## CdZn5SSe5 [Pm]
DFT-PBEsol results
remark: without LO-TO splitting
highest phonon wavenumber at q = 0 (without LO–TO splitting): 299 cm-1

## trigonal Cu2CaSe2 [P-3m1, #164]
evGW0@PBEsol results
calculated E_g: 1.34 eV

## BaAu2SiSe2Te2 [C2]
DFT (r2SCAN) results
average volume per atom: 30.9 Å^3/atom

## monoclinic Ca3WO6 (tricalcium tungstate) [C2/m, #12], +3% uniaxial strain parallel to [100]
PET-MAD-S 1.6+D3(BJ) (machine-learned potential) results
strain energy E_s: 6.991 meV atom⁻¹
tension-positive uniaxial stress: 5.715 GPa

## tetragonal ZnCsAs [P4/nmm, #129]
PET-OMAD-S (machine-learned potential) results
softest optical mode frequency at q = 0 (negative if unstable): 61.16 cm-1

## rhombohedral Mo2BaK2O8 [R-3m, #166], +1% uniaxial strain parallel to [1-100]
hybrid DFT (HSE06) results
calculated minimum direct band gap: 6.133 eV

## tetragonal AlB2P2As [I-4m2, #119]
DFT (r2SCAN) results
remark: doubtful
CBM effective mass: 0.35 m_e

## Na2TiTeO6 [R3]
DFT-PBEsol results
calculated E_g: 2.63 eV